First-principles data

| Formula | Case | Theory | Remark | Result |
|---|---|---|---|---|
| surface reaction HCOOH_ads → COOH_ads + H_ads on Mo(110) with 5.3 × 10¹⁴ cm⁻² of preadsorbed Cl | 1.12 nm² of surface per periodic cell | rev-vdW-DF2 | the barrier may be too high, as the path starts above the reactants' lowest state; the layer rearranges into a higher form than its reference, and a lower one may exist | C–H distance in the transition state, breaking bond 1.30 Å; magnitude of the imaginary frequency at the transition state in the rigid-slab approximation 90 cm-1; net Bader charge of the adsorbate at the transition state -0.85 e; zero-point energy contribution to the forward activation barrier -0.11 eV |
| cyclo[CCH(O)CH2CH2CCHCH2CH]* → cyclo[CCH(O)CH2CH2CCHCHCH]* + H* on Rh(111) | - | rev-vdW-DF2 | - | C–H distance in the transition state, breaking bond 1.22 Å; magnitude of the imaginary frequency at the transition state in the rigid-slab approximation 420 cm-1; net Bader charge of the adsorbate at the transition state -0.70 e; zero-point energy contribution to the forward activation barrier -0.11 eV |
| HCHO* → HCO* + H* on Ir(211) | - | rev-vdW-DF2 | - | C–H distance in the transition state, breaking bond 1.37 Å; magnitude of the imaginary frequency at the transition state in the rigid-slab approximation 381 cm-1; net Bader charge of the adsorbate at the transition state -0.28 e; zero-point energy contribution to the forward activation barrier -0.11 eV |
| cyclo[C(CHC)CH(O)CHCHCHCH]_ad + O_ad → cyclo[C(CHC)CH(O)CHCCHCH]_ad + OH_ad on the (10-11) surface of Ru | - | rev-vdW-DF2 | - | C–H distance in the transition state, breaking bond 1.53 Å; forming H-O bond distance at the TS 1.18 Å; magnitude of the imaginary frequency at the transition state in the rigid-slab approximation 1349 cm-1; net Bader charge of the adsorbate at the transition state -2.15 e; zero-point energy contribution to the forward activation barrier -0.16 eV |
| the reaction CH2CHCH2* → CH2CCH2* + H* on Si-terminated IrSi(011) (axes b < a < c) | - | rev-vdW-DF2 | - | C–H distance in the transition state, breaking bond 1.66 Å; magnitude of the imaginary frequency at the transition state in the rigid-slab approximation 1088 cm-1; net Bader charge of the adsorbate at the transition state -0.93 e; zero-point energy contribution to the forward activation barrier -0.18 eV |
| CH3CH(CH3)NCH2* → CH3CH(CH3)NCH* + H* on Ni/Si-terminated NiSi(111) | - | rev-vdW-DF2 | - | C–H distance in the transition state, breaking bond 1.54 Å; magnitude of the imaginary frequency at the transition state in the rigid-slab approximation 748 cm-1; net Bader charge of the adsorbate at the transition state -1.42 e; zero-point energy contribution to the forward activation barrier -0.16 eV |
| CH3C(O)CHO* + O* -> CH3C(O)CO* + OH* on Cu (111) | - | rev-vdW-DF2 | - | C–H distance in the transition state, breaking bond 1.36 Å; forming H-O bond distance at the TS 1.32 Å; magnitude of the imaginary frequency at the transition state in the rigid-slab approximation 1391 cm-1; net Bader charge of the adsorbate at the transition state -1.49 e; zero-point energy contribution to the forward activation barrier -0.18 eV |
| elementary step cyclo[CH2CH2CH2CH2CH2CH]* ⟶ cyclo[CH2CH2CH2CH2CHCH]* + H* on the Si-terminated (111) facet of TiSi2 in the C54 structure | - | rev-vdW-DF2 | - | C–H distance in the transition state, breaking bond 2.12 Å; magnitude of the imaginary frequency at the transition state in the rigid-slab approximation 40 cm-1; net Bader charge of the adsorbate at the transition state -1.36 e; zero-point energy contribution to the forward activation barrier -0.16 eV |
| dissociation of adsorbed CHCHCH into CHCHC* and H* on Al-terminated RuAl(100) | - | rev-vdW-DF2 | - | C–H distance in the transition state, breaking bond 1.80 Å; magnitude of the imaginary frequency at the transition state in the rigid-slab approximation 751 cm-1; net Bader charge of the adsorbate at the transition state -2.58 e; zero-point energy contribution to the forward activation barrier -0.14 eV |
| reaction cyclo[C(CH2CH3)CH2CH2CHCH]* → EtCpH* + H* on Co/Si-terminated CoSi2(110) | EtCpH: 1-ethylcyclopentadiene | rev-vdW-DF2 | - | C–H distance in the transition state, breaking bond 1.59 Å; magnitude of the imaginary frequency at the transition state in the rigid-slab approximation 873 cm-1; net Bader charge of the adsorbate at the transition state -0.74 e; zero-point energy contribution to the forward activation barrier -0.16 eV |
| dissociation of adsorbed CH2CHCH2 into CH2CHCH* and H* on Si-terminated NiSi2(111) | - | rev-vdW-DF2 | - | C–H distance in the transition state, breaking bond 1.41 Å; magnitude of the imaginary frequency at the transition state in the rigid-slab approximation 1009 cm-1; net Bader charge of the adsorbate at the transition state -1.13 e; zero-point energy contribution to the forward activation barrier -0.21 eV |
| CH2N* ⟶ HCN* + H* dissociation on the mixed Ru/Si-terminated (110) facet of RuSi (CsCl type) | - | rev-vdW-DF2 | - | C–H distance in the transition state, breaking bond 1.61 Å; magnitude of the imaginary frequency at the transition state in the rigid-slab approximation 613 cm-1; net Bader charge of the adsorbate at the transition state -1.13 e; zero-point energy contribution to the forward activation barrier -0.17 eV |